{"compound": "adsorbate-free Rh(111)", "system": "surface Rh atom (bonded to 9 Rh, and to Cl of the adsorbate; level with the adsorbate-free surface's top heavy atom; one of 10 alike) beside reacted GeCl4 (split into Ge (on Rh) and 4 × Cl (on Rh)), coverage = 1.01/nm2", "method": "RPBE ΔSCF on r²SCAN+rVV10 geometries", "remark": "its lab check passed, but had no case like this; other products may be lower", "Rh 3d5/2 BE (vs. E_F, one-point calibration to experiment) [eV]": 306.97, "Rh 3d5/2 chemical shift referenced to the substrate's own Rh 3d5/2 line [eV]": -0.25}